Relaxed structures from a DFT study of O on P's site next to Si on In's site in InP (F-43m)

They can include metastable forms, forms that only their symmetry keeps from distorting, and reference structures, such as a clean host or a free molecule. Many lattices were held, and may come from another functional. Learned potentials proposed many of the starting structures, and made any amorphous part.

A supercell with the defect (107 In, 1 O, 107 P and 1 Si atoms, charge +2), relaxed in r2SCAN:
216
Lattice="0 0 17.7201 0 17.7203 0 -17.7203 0 0" pbc="T T T"
In -2.847 2.881 0.025
In -17.706 5.919 0
In -11.842 5.879 0.001
In -17.706 11.772 0.009
In -5.971 17.7 0.019
Si -17.656 17.544 0.176
O -0.692 16.525 1.197
P -16.345 1.319 1.33
P -4.459 1.484 1.446
P -16.256 13.336 1.416
P -10.33 1.491 1.478
P -13.327 4.386 1.471
P -7.391 4.445 1.468
P -1.459 4.435 1.48
P -16.232 7.383 1.476
P -10.368 7.373 1.474
P -4.416 7.372 1.478
P -7.399 10.31 1.488
P -1.477 10.324 1.474
P -13.314 10.361 1.467
P -10.34 13.274 1.475
P -4.467 13.269 1.517
P -13.262 16.248 1.472
P -7.438 16.238 1.482
In -17.664 15.013 2.708
In -14.747 0.019 2.912
In -17.709 2.908 2.88
In -14.772 5.89 2.95
In -17.709 8.852 2.948
In -11.842 8.87 2.944
In -14.788 11.851 2.937
In -8.885 0.016 2.976
In -11.794 2.979 2.956
In -5.94 2.987 2.967
In -8.858 5.935 2.959
In -2.946 5.908 2.967
In -5.879 8.864 2.955
In -8.878 11.794 2.963
In -2.907 11.825 2.959
In -11.794 14.766 2.954
In -5.98 14.769 2.951
In -3.187 0.23 3.193
P -1.431 13.477 4.244
P -13.291 1.494 4.402
P -7.388 1.484 4.441
P -16.249 4.375 4.391
P -4.429 4.432 4.435
P -10.328 4.453 4.44
P -13.315 7.387 4.423
P -7.366 7.4 4.435
P -1.464 7.381 4.43
P -10.36 10.33 4.435
P -16.259 10.369 4.405
P -4.397 10.354 4.424
P -13.3 13.307 4.413
P -7.399 13.274 4.446
P -10.34 16.245 4.446
P -4.466 16.203 4.45
P -16.255 16.304 4.385
P -1.437 1.491 4.452
In -0.014 11.919 5.801
In -11.826 0.014 5.902
In -5.946 0.01 5.948
In -14.751 2.957 5.905
In -8.863 2.972 5.929
In -2.956 2.985 5.939
In -17.708 5.881 5.878
In -11.823 5.929 5.908
In -5.899 5.921 5.923
In -14.79 8.881 5.891
In -8.86 8.87 5.909
In -2.93 8.869 5.91
In -11.838 11.818 5.902
In -5.888 11.812 5.908
In -14.788 14.783 5.869
In -8.877 14.757 5.926
In -2.907 14.761 5.895
In -17.705 17.711 5.948
P -1.447 10.396 7.324
P -16.231 1.486 7.388
P -10.34 1.479 7.392
P -4.425 1.476 7.387
P -13.292 4.439 7.386
P -7.368 4.435 7.4
P -1.456 4.436 7.394
P -16.256 7.385 7.36
P -10.334 7.39 7.385
P -4.404 7.389 7.389
P -13.31 10.342 7.377
P -7.371 10.339 7.381
P -16.259 13.315 7.351
P -10.36 13.284 7.39
P -4.397 13.296 7.366
P -7.399 16.233 7.41
P -1.477 16.246 7.396
P -13.314 16.253 7.359
In -11.819 8.871 8.849
In -0.001 8.886 8.834
In -14.789 11.829 8.838
In -14.757 0.008 8.866
In -8.868 0.009 8.894
In -2.951 0.007 8.876
In -17.708 2.953 8.873
In -11.813 2.964 8.872
In -5.891 2.961 8.881
In -14.776 5.925 8.854
In -8.856 5.916 8.866
In -2.936 5.913 8.879
In -5.894 8.86 8.86
In -8.86 11.812 8.851
In -2.93 11.81 8.851
In -17.709 14.772 8.868
In -11.841 14.776 8.85
In -5.879 14.766 8.856
P -13.293 1.483 10.349
P -1.47 1.479 10.344
P -16.241 4.436 10.341
P -10.323 4.43 10.343
P -13.289 7.39 10.33
P -7.365 7.38 10.34
P -1.441 7.375 10.345
P -10.334 10.335 10.33
P -4.404 10.331 10.33
P -16.256 10.36 10.335
P -13.315 13.297 10.332
P -7.366 13.286 10.32
P -1.464 13.291 10.339
P -16.231 16.244 10.337
P -10.368 16.246 10.347
P -4.416 16.243 10.348
P -7.35 1.469 10.362
P -4.4 4.42 10.361
In -17.706 -0.001 11.801
In -11.842 -0.002 11.841
In -2.932 2.942 11.848
In -14.767 2.967 11.821
In -8.839 2.955 11.818
In -11.806 5.915 11.805
In -5.892 5.901 11.819
In -2.936 8.841 11.807
In -14.776 8.866 11.795
In -8.856 8.854 11.803
In -17.708 11.842 11.838
In -11.823 11.812 11.791
In -5.899 11.797 11.798
In -14.772 14.77 11.83
In -8.858 14.761 11.785
In -2.946 14.753 11.812
In -5.86 0.003 11.851
In -0.002 5.864 11.855
P -16.244 1.468 13.296
P -10.334 1.479 13.281
P -13.282 4.435 13.285
P -7.353 4.415 13.305
P -16.241 7.379 13.284
P -10.323 7.377 13.29
P -4.4 7.359 13.299
P -13.291 10.333 13.281
P -7.368 10.32 13.284
P -1.456 10.326 13.284
P -16.249 13.33 13.345
P -10.329 13.28 13.267
P -4.429 13.285 13.288
P -13.328 16.249 13.335
P -1.459 16.24 13.285
P -7.391 16.252 13.275
P -4.355 1.446 13.364
P -1.437 4.344 13.376
In -8.863 11.791 14.748
In -2.956 11.781 14.735
In -11.794 14.763 14.741
In -5.94 14.753 14.732
In -14.785 0.036 14.81
In -8.862 0.008 14.758
In -5.872 2.94 14.78
In -11.795 2.968 14.752
In -14.767 5.899 14.752
In -8.839 5.902 14.764
In -2.932 5.872 14.777
In -17.708 8.847 14.767
In -11.813 8.848 14.757
In -5.891 8.839 14.759
In -14.752 11.814 14.762
In -17.709 14.84 14.812
In -2.846 17.695 14.839
In -17.69 2.837 14.883
P -13.256 1.48 16.24
P -7.382 1.479 16.24
P -10.333 4.439 16.241
P -13.293 7.371 16.237
P -1.47 7.376 16.241
P -16.231 10.332 16.234
P -10.34 10.328 16.241
P -4.425 10.333 16.244
P -13.292 13.318 16.226
P -7.388 13.279 16.236
P -1.437 13.268 16.229
P -10.331 16.242 16.229
P -4.459 16.273 16.236
P -16.243 4.424 16.251
P -4.355 4.356 16.274
P -7.35 7.358 16.251
P -16.345 16.391 16.401
P -1.268 1.196 16.524
In -3.187 14.526 17.49
In -11.784 0.001 17.718
In -14.785 2.91 17.684
In -8.862 2.962 17.712
In -5.86 5.87 17.717
In -8.868 8.826 17.711
In -2.951 8.844 17.713
In -14.757 8.854 17.712
In -11.826 11.818 17.706
In -5.946 11.771 17.71
In -8.885 14.744 17.703
In -14.747 14.808 17.701
